Within HSE06 hybrid DFT, ScTaO$_4$ [Cmmm, orthorhombic] is found to have a theoretical energy gap of 4.12 eV.
Within vdW-DF, WSTe [P$\bar{3}$m1, trigonal] is found to have a theoretical smallest direct gap of 1.358 eV.